GGA-PBE predicts that the (10-10) lithium hexafluorohafnate surface (P-31m) (film thickness 4.3 Å) has a CBM depth below vacuum of 0.87 eV.
GGA-PBEsol gives a (110) thin film of AgAl2Cu (~8 Å thick, outermost Ag replaced by Pd) a calculated E_gap of 0.00 eV.
revPBE gives the (111) AgAl3 surface (Pm-3m) (film thickness 7.0 Å) (remark: doubtful: it includes the strain energy of another functional's geometry) a surface formation energy of 0.45 J m⁻².
PW91 gives the (111) L12 MnPt3 surface (Pm-3m) (film thickness 6.7 Å) a N(E) within ~0.2 eV of EF of 1.021 states/eV per atom, a spin polarization P close to the Fermi level of -5.93 % and a largest on-site spin moment of 4.113 Bohr magnetons.
WC gives a neutral S vacancy in a sheet of TaS2 (under +4% of biaxial strain in its plane, 36-atom cell) (remark: doubtful) a total magnetization of the cell of 0.029 Bohr magnetons.
GGA-PBE predicts that the (010) Cu2PdPt surface (C2/m) (film thickness 6.8 Å) has a work function of 4.57 eV.
GGA-PBE predicts that ordered CdSe0.5Te0.5 (P-4m2) has a lattice parameter a of 4.525 angstrom and a unit cell dimension c of 6.374 angstrom.
GGA-PBEsol predicts that the (100) CoFe surface (Cmmm) (film thickness 6.9 Å) has a mean nearest-neighbour distance of 2.365 angstrom, a film thickness measured between the outermost atomic centers of 5.511 angstrom and a shortest interatomic distance d_min of 2.340 angstrom.
GGA-PBE gives ordered Mg0.125Zn0.125Hg0.75Se0.125S0.125Te0.75 (R3m) (remark: doubtful: it includes the strain energy of another functional's geometry) an energy of mixing ΔE_mix (reference states: Zn2Hg6SeSTe6 and Mg2Hg6SeSTe6, both in space group R3m) of 5.104 meV/atom.
GGA-PBEsol gives Ag substituting for Pt in PtAl2 (I4/mmm) (under +1% of biaxial strain in the (001) plane, 1 in 8) a N(E) within ~0.4 eV of EF of 0.396 states/eV per atom.
GGA-PBEsol predicts that the (11-20) ordered Hg0.5Cd0.5S0.5Te0.5 surface (P3m1) (film thickness 4.4 Å) has a calculated minimum direct band gap of 1.971 eV.
rVV10 predicts that the (010) ordered Hf0.5Ti0.5O2 surface (P21212) (film thickness 5.1 Å) has an ionization potential (IP) of 6.83 eV.
HSE06 hybrid DFT gives a neutral Sb-site vacancy in ordered In0.75Al0.25P0.75Sb0.25 (R3m) (32-atom host supercell) a calculated highest occupied to lowest unoccupied eigenvalue gap of 0.000 eV.
revPBE predicts that C2SiW (P-4m2) (remark: doubtful: the cell and its end members may not have kept one structure) has an energy of mixing ΔE_mix (reference states: SiC and WC, both in space group F-43m) of 329.3 meV/atom.
HSE03 gives a (0001) thin film of magnesium titanate (~9 Å thick, outermost Mg replaced by Sr) an ionization potential (IP) of 3.99 eV.
r2SCAN+D3(BJ) gives ordered W0.5Mo0.5Te2 (Cm) an average volume per atom of 25.6 Å³/atom.
GGA-PBE predicts that a neutral O interstitial in SnSi3 (P-4m2) (32-atom cell, Sn-rich) (remark: doubtful: it includes the strain energy of another functional's geometry) has a formation energy E_f of -2.67 eV.
DFT-LDA predicts that an isolated sheet of 3R-molybdenum diselenide (2 layers thick) (remark: doubtful) has a CBM depth below vacuum of 4.19 eV.
SevenNet-0+D3(BJ) (machine-learned potential) predicts that AlGaO3 (Cc) has an average volume per atom of 13.9 Å³/atom.
HSE06@PBE gives the (10-10) wurtzite zinc selenide surface (film thickness 3.5 Å) a calculated minimum direct band gap of 3.297 eV. When bulk ZnSe (wurtzite, P63mc) is measured, the band gap is 2.83 eV.
DFT-LDA predicts that a sheet of I-Cu2WS4 (I-42m) (2 layers) has a CBM depth below vacuum of 4.37 eV.
GGA-PBE gives GeN8Si2Zr3 (C2) a formation energy from the elements of -0.98 eV atom⁻¹.
PBE+D3(BJ) gives a neutral Te-site vacancy (6-fold site) in ordered Sb2Se1.5Te1.5 (P-1) (30-atom host supercell) a mean outward displacement of first-shell atoms from the defect site of -0.196 angstrom and a largest displacement magnitude among host-lattice atoms of 0.291 angstrom.
rev-vdW-DF2 gives a neutral W-site vacancy (site 1 of 2) in tungsten sulfoselenide (C2/m) (24-atom simulation cell, with respect to the elemental phases) (remark: doubtful: it includes the strain energy of another functional's geometry) a formation energy E_f of 4.96 eV.
MACE-MPA-0 (machine-learned potential) predicts that a neutral Br vacancy (site 2 of 2) in Ru2Cl3Br3 (Amm2) (32-atom cell, from the pure elements) (remark: doubtful: it includes the strain energy of another functional's geometry) has a formation energy E_f of 2.14 eV.
MACE-MPA-0 (machine-learned potential) gives the (10-10) wurtzite beryllium oxide surface (P63mc) (film thickness 9.3 Å) a surface formation energy of 1.42 J m⁻².
GGA-PBE predicts that a neutral As-site vacancy in AsIn3P2 (I-4m2) (30-atom simulation cell, with respect to the elemental phases) has a formation energy E_f of 2.34 eV.
PET-MAD-S 1.6 (machine-learned potential) predicts that a neutral Al-site vacancy (site 2 of 2) in ordered Ga0.75Al0.25As (Pm) (32-atom simulation cell, with respect to the elemental phases) has a formation energy E_f of 3.93 eV.
r2SCAN+D3(BJ) gives C3GeSi4 (P-43m) (remark: doubtful) a N(E) within ~0.4 eV of EF of 0.090 states/eV per atom.
MEAM (force field) predicts that CoFe2Ni (Pmma) (remark: doubtful: it relaxed to a cell whose proportions differ from the given one's by over 8%; without LO-TO splitting) has a maximum zone-center phonon frequency (no LO-TO splitting) of 341 cm^-1.
HSEsol gives the (10-10) surface of WTeO6 (R-3) (7.3 Å film) an ionization potential (IP) of 9.09 eV.
r2SCAN+D3(BJ) gives neutral antisite Se on the S sublattice in ordered HfS0.5SeTe0.5 (P3m1) (24-atom host supercell) (remark: doubtful: the average over energy may be far from the value at the Fermi level itself, and can even change the other way) a N(E) within ~0.4 eV of EF of 0.304 states/eV per atom.